Computed values

Crystal & Case & Theory & Remark & Nearest surface Mo distance from adsorbate N [Å] \\
\hline
N* on Mo(110) with 5.3 pre-adsorbed CN* per nm² & surface cell area 1.12 nm² & rev-vdW-DF2 & the layer rearranges into a higher form than its reference, and a lower one may exist & 1.98 \\